oxidation of the Si-Si bond in the silicon cluster model Si(OH)$_3$-SiH$_2$OH by H$_2$O$_2$ in aqueous solution, reactants plus 3 explicit H2O, etchant conc. 1 M, multistep oxidative route | LC-ωPBE-D3(BJ)/SMD//B3LYP-D4 (remark: this method missed its lab check; in ωB97M-V/SMD it lies below a neighboring minimum, so is no barrier from that side) | relative free energy of the second transition structure (H transfer) at 25 °C, with the sum of the isolated reactants set to zero 62.8 kJ mol⁻¹
hydroxylated monoclinic HfO2(-111), with 2.3 terminal OH and 2.3 bridging OH per nm², surface Hf atom (bonded to 6 O, and to Cl of the adsorbate; 1.9 Å below the adsorbate-free surface's top heavy atom; one of 2 alike) beside intact adsorbed PCl3, coverage 0.76 per nm² | HSE06 ΔSCF on r2SCAN+rVV10 geometries (remark: its lab check passed, but had no case like this; at best metastable, as a reacted form is lower; less sure for a transition metal in a compound) | Hf 4f7/2 chemical shift referenced to the substrate's own Hf 4f7/2 line 0.17 eV
amorphous In-Ga oxide (In:Ga = 1:1), O atom (bonded to 2 In and 1 Ga; 2.90 Å from the defect) at interstitial H (charge +1; as a hydroxyl; nearest metals Ga at 2.3 Å, Ga at 2.4 Å, Ga at 2.7 Å, Ga at 2.8 Å and In at 2.9 Å) | LAK on r2SCAN geometries (remark: such values missed their lab check; a learned potential made the glass) | ¹⁷O quadrupole coupling C_Q (eQV_zz/h) 4.97 MHz
bare (110)-oriented RuO$_2$ surface, ordered monolayer of the phosphonic acid C4H11O3P (R-PO(OH)2 → RPO3H* + H*, R = butyl, H* on a surface anion), coverage 2.55 molecules nm⁻², 1 per surface cell | optB88-vdW on rev-vdW-DF2 geometries (remark: not checked against measurements; r2SCAN+rVV10's magnetism here may be an artefact; noisy by about 0.05 eV) | work function Φ of the uncoated substrate 5.75 eV
Al2O3 (R-3c), (10-14) surface, corundum-type structure, 17.8 Å slab, relaxed in the 1×1 cell, a cut that shares one atomic plane's atoms between the two sides, with O outermost on both sides, for the O atom 0.77 Å below the outermost atom | DFT (r2SCAN) | outward relaxation relative to the bulk-terminated position 0.01 Å | in-plane displacement from the bulk position 0.11 Å | partial charge from Bader analysis -1.65 e | minimum O-Al distance 1.752 Å
encounter complex in the gas-phase protolytic reaction of BBr$_3$ with HN(CH$_3$)$_2$ yielding BBr$_2$N(CH$_3$)$_2$ and HBr, multiplicity = 1 | ωB97X-D3(BJ) | scissile B–Br bond distance 2.00 Å | B–Br Mayer BO (bond cleaved in the reaction) 1.16 | scissile H–N bond distance 1.02 Å | H–N Mayer BO (bond cleaved in the reaction) 0.92 | r(B–N) for the bond made in the reaction 1.62 Å | Mayer bond index of the B-N bond that the reaction creates 0.85
GaAs, silver at the gallium position (AgGa), charge -1, spin 1/2, about C1 symmetry, nucleus: As with 4 Ga at 2.45 to 2.47 Å, 3.95 Å from the atom with the most spin | r2SCAN on HSE06 geometries (remark: sensitive to the k-mesh; the isotropic part lacks core polarization; in a test radical the isotropic part was over 25% off the all-electron value) | Fermi contact hyperfine constant of ⁷⁵As 25.0 MHz | axial component T of the As-75 hyperfine tensor (A∥ = a$_{iso}$ + 2T) 15.1 MHz
the aqueous oxidation of the Si-Si bond of SiH(OH)2-SiH3 (a cluster model of silicon) by ClO⁻, 3 further explicit waters, etchant at 1 mol/L, multistep oxidation | ωB97M-V/C-PCM//B3LYP-D4 (remark: this method missed its lab check; only the oxidant's O transfer was searched, and its Cl transfer may be much faster) | maximum Gibbs energy rise from the reactants or any minimum to a later transition state at 25 °C 34.5 kJ mol⁻¹ | log10 of the Eyring rate constant per bond (s⁻¹) at 25 °C and 1 M etchant 6.8
Ti$_2$CN (I4$_1$/amd, no. 141), vacancy-mediated calcium diffusion, atomically ordered alloy, impurity substituting for titanium and paired with a vacant titanium site | optB86b-vdW on r2SCAN geometries (remark: not checked against measurements) | solute–vacancy binding enthalpy at 0 K (positive when the pair is bound) 0.00 eV
AlSb (F$\bar{4}$3m, no. 216), Cu_Al substitutional defect at a 30° Shockley partial with Sb core, Burgers vector 1/6⟨112⟩, line along ⟨110⟩, glide plane (111), core structure: glide set, with its core atoms paired along the line, one defect per 17.5 Å of line | DFT (r2SCAN) | distance between copper and its closest atom in the bulk, charge -2 2.54 Å | Löwdin partial charge of Cu in the bulk for the -2 charge state 0.65 e
the reaction Ir(EtCp)(cod)* → Ir(cyclo[CCH2CH2CHCHCH2CH2CH])(EtCp)* + H* on Ir(111) precovered with 5.6 CO per nm², 1.61 nm² cell, cod: 1,5-cyclooctadiene | r2SCAN+rVV10//rev-vdW-DF2 (remark: the same calculation in rev-vdW-DF2 missed its lab check on clean surfaces' barriers; the barrier may be too high, as the path starts above the reactants' lowest state; any barrier to entering the layer is left out) | transition-state level on the energy profile, with the gas-phase reactant as zero -0.82 eV
gaseous AuMe3(PMe3), name: trimethyl(trimethylphosphine)gold | binary-encounter-Bethe (BEB) theory on G0W0 levels//ωB97X-D3(BJ) (remark: not checked against measurements) | σ$_{max}$ (total electron-impact ionization) 31.4 Å² | electron energy at the peak of the ionisation cross section 70 eV
the aqueous cleavage of the B-N bond of B(NH2)2-NHB(NH2)2 (a cluster model of boron nitride) by HF, 3 further explicit waters, etchant at 1 mol/L, associative path | PBE0-D3(BJ)/SMD//B3LYP-D4 (remark: this method missed its lab check) | ΔG(separated reactants → reactant complex) at 25 °C 3.5 kJ mol⁻¹ | Gibbs energy of activation Δ‡G for TS1 measured from the isolated reactants (formation of the B-F bond, 25 °C) 39.3 kJ mol⁻¹ | G(first intermediate, adduct) − G(separated reactants) at 25 °C -14.5 kJ mol⁻¹ | relative Gibbs energy of the adduct INT2 (25 °C, separated reactants as zero) 23.6 kJ mol⁻¹ | Gibbs free energy change for forming the third intermediate (adduct) from the isolated reactants at 25 °C 7.2 kJ mol⁻¹ | G$_{rel}$ of the 4th TS (B–N bond-breaking step, 25 °C, separated reactants as reference) 27.7 kJ mol⁻¹
AlI$_3$ adsorbed on (111)-oriented, Al/Sc-terminated Al$_3$Sc after predeposition of 16.4 Al atoms per nm², A = 1.16 nm² | optB88-vdW//rev-vdW-DF2 (remark: the same calculation in rev-vdW-DF2 missed its lab check on clean surfaces; the surface itself rearranges; the layer rearranges into a lower form than its reference; an adsorbed state may be short-lived) | adsorption energy E$_{ads}$ (negative = bound) -2.37 eV | change in adsorption energy relative to the clean surface (positive = weaker binding) 0.17 eV
a-In-Zn-O (cation ratio In:Zn = 1:5), O atom (bonded to 2 In and 1 Zn; to 2 In and 2 Zn without the defect; 3.16 Å from the defect) at interstitial H (charge -1; as H on metal; nearest metals Zn at 1.7 Å, In at 1.9 Å, In at 2.8 Å, Zn at 2.8 Å and Zn at 2.9 Å) | DFT (r2SCAN) (remark: not checked against measurements; a learned potential made the glass; usually not the lowest form at this charge; without the cell's charged background, about 0.2 eV higher per unit of positive charge; with the core hole its sign may differ) | O 1s XPS binding energy shift (initial-state approximation) referenced to the mean of all O sites in the defect-free film -0.55 eV | defect-induced initial-state shift in the O 1s binding energy of the same atom 0.01 eV
amorphous In-Ga-Zn oxide (In:Ga:Zn = 2:1:1), O atom (bonded to 1 In, 1 Ga and 1 Zn; 3.53 Å from the defect) at an O vacancy with one H 3.7 Å away (charge -1; as H on metal; the missing O was bonded to 1 In, 1 Ga and 1 Zn; the metals nearest to the vacant site are In at 2.2 Å, In at 2.6 Å, Ga at 3.3 Å, Zn at 3.6 Å and Ga at 3.8 Å) | LAK on r2SCAN geometries (remark: such values missed their lab check; a learned potential made the glass; it may ionize in a larger cell; metals trap two of the electrons, and in HSE06 such forms are almost never as stable as charge +1; includes a lasting rearrangement of the glass) | ¹⁷O quadrupole coupling C_Q (eQV_zz/h) 3.96 MHz